Computed values

hexagonal TiNi3Ge2 (titanium nickel germanide) (P6_3/mmc, #194), Si_{Ge}, 1 in 12 by LDA -> density of states within about 0.4 eV of the Fermi energy 0.708 states/eV per atom
orthorhombic LaFeAl4 intermetallic (Pmma, #51), Cd_{Al} (next to 6 Al, 2 Fe and 4 La), 1 in 16 by r²SCAN -> density of states within about 0.4 eV of the Fermi energy 0.601 states/eV per atom
tetragonal Ag2Zn5Al intermetallic (I4/mmm, #139), Li_{Zn} (next to 4 Ag, 2 Al and 6 Zn), 1 in 20 by PBEsol -> density of states within about 0.4 eV of the Fermi energy 0.278 states/eV per atom
tetragonal PtPd9Zn2 intermetallic (P4/mmm, #123), Pt_{Zn} (q = 0), 48-atom cell by HSE06 -> density of states within about 0.4 eV of the Fermi energy 0.816 states/eV per atom
hexagonal ordered YTe0.5S0.5 (P6_3/mmc, #194), N_{S}, 1 in 8 by r²SCAN -> density of states within about 0.4 eV of the Fermi energy 0.297 states/eV per atom
trigonal Ti3IrRhIn3 intermetallic (P3, #143) by HSE06 -> density of states within about 0.4 eV of the Fermi energy 0.299 states/eV per atom
tetragonal Au2CuIn2Sn intermetallic (P-4m2, #115), Pb_{In} (4-fold site), 1 in 8 by optB86b-vdW -> density of states within about 0.4 eV of the Fermi energy 0.380 states/eV per atom
Hf2Nb3TiC6 (C2/m) by r²SCAN -> density of states within about 0.4 eV of the Fermi energy 0.295 states/eV per atom
trigonal Hf2TiV2S10 (hafnium titanium vanadium sulfide) (P-3m1, #164) by GAM -> density of states within about 0.4 eV of the Fermi energy 0.367 states/eV per atom, spin polarisation near the Fermi level 76.46 %, maximum local spin moment 1.449 μ_B
tetragonal CNNb2Zr2 (P4mm, #99) by LDA -> density of states within about 0.4 eV of the Fermi energy 0.751 states/eV per atom
orthorhombic Sc5Co2Au intermetallic (Fmmm, #69), Li_{Au}, 1 in 4 by HSE06 -> density of states within about 0.4 eV of the Fermi energy 0.709 states/eV per atom
cubic LaYAuZn intermetallic (F-43m, #216), La_{Au} (q = 0), 32-atom cell by HSE06 -> density of states within about 0.4 eV of the Fermi energy 0.668 states/eV per atom
tetragonal BCRhY (P4/nmm, #129) by HSE06 -> density of states within about 0.4 eV of the Fermi energy 0.316 states/eV per atom
6H-BaO3Ru (P6_3/mmc, #194) by optPBE-vdW -> density of states within about 0.4 eV of the Fermi energy 0.700 states/eV per atom
tetragonal Zr3RuRh2 intermetallic (P4/mmm, #123) by optB86b-vdW -> density of states within about 0.4 eV of the Fermi energy 0.820 states/eV per atom
monoclinic In4Pd11Si (C2, #5), far pair by TM -> density of states within about 0.4 eV of the Fermi energy 0.414 states/eV per atom